DFT results

At the r²SCAN level, Ru interstitial at the 90° Shockley partial dislocation in Si (Fd-3m, #227) (Burgers vector 1/6⟨112⟩, line along ⟨110⟩, glide plane (111), core structure: glide set, with the single-period reconstruction, one defect per 15.4 Å of line) shows a d$_{NN}$(Ru) at the dislocation core, q = 0 of 2.30 Å, a net atomic charge of Ru at the dislocation core from Löwdin population analysis, charge state 0 of 0.12 e, a distance of the lowest-energy site from the dislocation core centre, charge state 0 of 1.5 Å and a Voronoi excess volume, before segregation, of its most favourable core site at charge 0 of -1.7 %.